formula & symmetry & functional & stiffness matrix element C$_{24}$ [GPa] & stiffness matrix element C$_{25}$ [GPa] & stiffness matrix element C$_{26}$ [GPa] & stiffness matrix element C$_{34}$ [GPa] & stiffness matrix element C$_{35}$ [GPa] & stiffness matrix element C$_{36}$ [GPa] \\
\hline
C$_{3}$H$_{9}$AsN$_{6}$O$_{4}$ & #2 & r2SCAN+rVV10 & 14.3 & 0.0 & 16.6 & 5.9 & -12.8 & 10.0 \\